We ran PBEsol ΔSCF on r2SCAN+rVV10 geometries on a Hf atom (in Cl3Hf; bonded to 3 Cl, and to 3 O of the surface) of the adsorbed product of the step HfCl4 → HfCl3* + Cl* on bare (110) surface of rutile SnO₂ (coverage 0.78 per nm²) (remark: its lab check passed, but had no case like this; its calibration, in a metal, may not carry over; the product may have lower forms; less sure for a transition metal in a compound) and found that its hafnium 4f7/2 ionisation energy referred to the adsorbate-free surface's vacuum level after calibration against a single measured line is 22.99 eV.